a shorted capacitor of wurtzite AlN (0001) between Mo(110) electrodes, 8 cation planes thick, bcc Mo strained to fit the film, abrupt single-domain model, polarized from bottom to top, with one N moved from the film's outermost layer into the electrode at the bottom interface, one per 42 Å², neutral cell | PBEsol with a finer k-mesh on r2SCAN+rVV10 geometries (remark: not checked against measurements; includes the electrode's rearranging) | energy to transfer that N atom into the electrode: 2.42 eV
a shorted capacitor of wurtzite AlN (0001) between W(110) electrodes, 8 cation planes thick, bcc W strained to fit the film, abrupt single-domain model, polarized from bottom to top, with one N moved from the film's outermost layer into the electrode at the top interface, one per 42 Å², neutral cell | PBEsol with a finer k-mesh on r2SCAN+rVV10 geometries (remark: not checked against measurements) | energy to transfer that N atom into the electrode: 2.74 eV